With HISS, we obtain for V₃C (1 1 0) [Cmcm] (8.4 Å slab) a N(E) within ~0.2 eV of EF of 0.352 states/eV per atom.
With LDA, we obtain for RuRh2Pt [I4/mmm] a N(E) within ~0.2 eV of EF of 1.141 states/eV per atom and an average band velocity magnitude at EF of 4.624 10⁵ m/s.
With mTASK, we obtain for Zn₃Ir₂Ti₃ (101̄0) [P6̄2m] (18.1 Å slab) a N(E) within ~0.2 eV of EF of 0.592 states/eV per atom.
Calculations on the (101) surface of CaLa4N4 [I4/m] (8.9 Å film) with v2-sregTM yield a N(E) within ~0.2 eV of EF of 0.668 states/eV per atom.